Calculated properties

Task: estimate the MS2 result for NaInH4 (sodium indium hydride) (No. 166) (remark: doubtful: it includes the strain energy of another functional's geometry).
Answer: E_f 0.2 eV atom⁻¹

Task: estimate the r2SCAN result for intermetallic TiHf (No. 25) (remark: doubtful: it includes the strain energy of another functional's geometry).
Answer: E_f 0.0 eV atom⁻¹

Q: What does PBEsol give for InGa2Sb2Bi (No. 156)?
A: The E_f is 0.0 eV atom⁻¹.

Task: estimate the PBEsol result for MgZnAl4O8 (F-43m).
Answer: E_f -2.9 eV atom⁻¹

Q: What does SevenNet-0 (machine-learned potential) give for PbHgSeTe (R3m)?
A: The E_f is -0.3 eV atom⁻¹.

Task: estimate the PET-OMAD-S (machine-learned potential) result for ZrTaHf2N4 (R-3m).
Answer: E_f -1.7 eV atom⁻¹

Q: What does LDA give for Sc2InGaO6 (R3)?
A: The E_f is -3.0 eV atom⁻¹.

Task: estimate the PET-OMAD-S (machine-learned potential) result for intermetallic In3La3TlGa2 (No. 174).
Answer: E_f -0.5 eV atom⁻¹

Q: What does PBEsol give for VNbS4 (vanadium niobium sulfide) (No. 65)?
A: The E_f is -0.9 eV atom⁻¹.

Q: What does PBE give for cubic perovskite cesium cadmium fluoride (remark: doubtful: it includes the strain energy of another functional's geometry)?
A: The E_f is -2.4 eV atom⁻¹.

Task: estimate the PBEsol result for SmVO3 (samarium vanadium oxide) (No. 221).
Answer: E_f -3.0 eV atom⁻¹

Task: estimate the PBEsol result for intermetallic AgCuIn (No. 107).
Answer: E_f 0.0 eV atom⁻¹

Task: estimate the MACE-MPA-0 (machine-learned potential) result for ZnHg3S3Te (No. 25).
Answer: E_f -0.1 eV atom⁻¹

Task: estimate the r2SCAN result for Ga4As3Sb (No. 160).
Answer: E_f -0.4 eV atom⁻¹

Task: estimate the PBE result for intermetallic AgCo2Ni (No. 139).
Answer: E_f 0.3 eV atom⁻¹

Q: What does r²SCAN+rVV10 give for 2H-chromium diselenide?
A: The E_f is -0.4 eV atom⁻¹.